First-principles data

Within rev-vdW-DF2, the reaction MoBr4* → MoBr3* + Br* on Si-terminated Mo3Si(110) precovered with 3.7 N(CH3)2 per nm² (1.35 nm² cell) (remark: the layer rearranges into a higher form than its reference, and a lower one may exist; the search may have missed a lower arrangement of the layer) is found to have a TS Mo···Br distance (bond cleavage) of 3.33 Å, a magnitude of the imaginary frequency at the transition state in the rigid-slab approximation of 23 cm⁻¹, a net adsorbate charge at the transition state from Bader analysis of -1.23 e and a ZPE(TS) − ZPE(reactant state) of 0.00 eV.